First-principles data

Rb₂CaThO₄ (P2/m) by MS1 → volume 19 Å³ per atom
Li₂ZnSnS₃Se (P1) by HSE06 hybrid DFT → volume 22 Å³ per atom